Simulation summary

| Formula | Space group | System | Functional | Remark | Substitution energy [eV] |
|---|---|---|---|---|---|
| Nb2MoCN2 | P3m1, trigonal | Sb dopant on a Nb site (next to 3 C and 3 N), 1/8 substitution | r2SCAN-L | doubtful: it includes the strain energy of another functional's geometry | 5.18 |
| InGaO$_{3}$ II | - | Re substituting for Ga (Re$_{\mathrm{Ga}}$), 1/6 substitution | DFT-LDA | doubtful: it includes the strain energy of another functional's geometry | 4.62 |